Calculated properties

LuBaO₆I (space group P312) | PBEsol | C33 83.09 GPa | C44 31.04 GPa | Voigt-Reuss-Hill Poisson ratio ν_VRH 0.317 | aggregate compressional wave velocity VP 4.529 km s⁻¹ | speed of sound (shear waves, polycrystal) 2.343 km s⁻¹ | Debye temperature ΘD from the average sound velocity 307.8 K